{"compound": "MoSi2C3", "space_group": "Imm2", "method": "PBEsol+DMFT", "calculated Eg [eV]": 0.0}
{"compound": "AgCu3LuMg", "space_group": "R3m", "system": "same cell size and shape as MgScCu3Ag", "method": "HSE12s", "calculated Eg [eV]": 0.0}
{"compound": "Ga2AlP2As", "space_group": "I-4m2", "system": "at 3 GPa", "method": "HSE", "calculated Eg [eV]": 2.1}
{"compound": "SrLaAg2Sb2", "space_group": "P-3m1", "system": "on the lattice of SrLaPd2Sb2", "method": "HSE", "calculated Eg [eV]": 0.0}
{"compound": "stannite ZnCu2GeSe4", "system": "[100] axis strained by -3.6%, remaining dimensions unchanged", "method": "DFT-LDA", "calculated Eg [eV]": 0.0, "observed": "unstrained ZnCu2GeSe4 (tetragonal): band gap = 1.63 eV"}
{"compound": "PbSe", "space_group": "R-3m", "method": "r²SCAN", "calculated Eg [eV]": 0.7, "observed": "PbSe (cubic, Fm-3m): band gap = 0.27 eV (300 K)"}
{"compound": "SnCl2", "space_group": "C2/m", "system": "(100)-plane biaxial strain: +2.4%", "method": "HSE", "calculated Eg [eV]": 2.7, "observed": "unstrained SnCl2 (Pnma): band gap = 3.9 eV"}
{"compound": "L12 Pt3Hf", "method": "GW (G₀W₀@PBEsol)", "calculated Eg [eV]": 0.0}
{"compound": "AgZnPd6Fe4", "space_group": "I4/mmm", "method": "HSE", "remark": "doubtful: the cell isn't fully relaxed", "calculated Eg [eV]": 0.0}
{"compound": "Li2KRbSe2", "space_group": "P4mm", "method": "DD-r2SCANH", "calculated Eg [eV]": 4.5}
{"compound": "BeCN2", "space_group": "I-4m2", "system": "under 5 GPa pressure", "method": "HSE", "calculated Eg [eV]": 4.9}
{"compound": "SnAuNi2", "space_group": "Cmcm", "method": "HSE", "calculated Eg [eV]": 0.0}
{"compound": "SrSiF6", "space_group": "Fm-3m", "method": "HSE", "calculated Eg [eV]": 9.4}
{"compound": "AlFe3Ge2", "space_group": "Cmmm", "method": "PBEsol+DMFT", "calculated Eg [eV]": 0.0}
{"compound": "Ru2MoNb3", "space_group": "Cmmm", "system": "+1.5% biaxial strain in (001), no Poisson relaxation", "method": "GGA-PBEsol", "calculated Eg [eV]": 0.0}
{"compound": "RbYSe2", "space_group": "R-3m", "method": "r²SCAN", "calculated Eg [eV]": 2.4}